compound	symmetry	system	method	remark	result
Zr2V3C2N3	I4mm	on the lattice of Zr2Nb3C2N3	PBE	-	⟨dNN⟩ 2.111 Å; average of the 6 shortest interatomic distances from the V site 2.228 Å
MoSi4C5	P3m1	uniaxial ε_[11-20] = +2.4%, ε⊥ = 0	PBEsol	-	⟨dNN⟩ 1.910 Å; minimum first-shell distance around C 1.894 Å; distance from C to its farthest first-shell neighbor 2.096 Å
LiCr3O8	Pnnm	uniaxial ε_[001] = +2%, ε⊥ = 0	r2SCAN	not the ground state	⟨dNN⟩ 1.692 Å; minimum first-shell distance around Cr 1.572 Å; distance from Cr to its farthest first-shell neighbor 1.982 Å
PbSi3C3Sn	P3m1	+1.5% uniaxial strain along [11-20]	rev-vdW-DF2	-	⟨dNN⟩ 2.067 Å; minimum first-shell distance around C 1.908 Å; distance from C to its farthest first-shell neighbor 2.197 Å
TiVCSn	P3m1	constrained to the GeVCSn lattice	PBEsol	-	⟨dNN⟩ 2.093 Å; average of the 4 shortest interatomic distances from the Ti site 2.630 Å
polar orthorhombic ZrO2	-	-3% biaxial (001) strain at constant perpendicular cell length	PBEsol	-	⟨dNN⟩ 2.033 Å; minimum first-shell distance around Zr 2.003 Å; distance from Zr to its farthest first-shell neighbor 2.189 Å
Pb2TiTaO6	I4/m	constrained to the Ca2TiTaO6 lattice	PBEsol	-	⟨dNN⟩ 2.068 Å; average of the 8 shortest interatomic distances from the Pb site 2.645 Å
W2MoSi6	C222	+3% biaxial (001) strain at constant perpendicular cell length	PBEsol	-	⟨dNN⟩ 2.577 Å; minimum first-shell distance around W 2.593 Å; distance from W to its farthest first-shell neighbor 2.741 Å